crystal; space group; system; theory; remark; result
ScAg3As2O8; C2/m, #12; N_{O} defect (site 1 of 3), substitution level 1/16; HSE; -; "lattice constant a 9.164 Å; lattice constant b 5.763 Å; lattice constant c 7.229 Å; mean distance from the doped site to its nearest neighbour 1.781 Å; change in volume per atom 0.284 %"
PtTe2 (platinum telluride); P-3m1, #164; P_{Pt} defect, substitution level 1/9; PET-MAD-S 1.6 (machine-learned potential); doubtful: it relaxed to a cell whose proportions differ from the given one's by over 8%; substitution energy 1.78 eV
intermetallic Sc2RuPd(110) surface; P4/mmm, #123; slab thickness = 9.1 Å; rev-vdW-DF2; -; density of states within about 0.2 eV of the Fermi level 0.672 states/eV per atom
CuAl2AsSe2; I-4m2; -; PBEsol+D3(BJ); doubtful: it includes the strain energy of another functional's geometry; energy of formation -0.43 eV/atom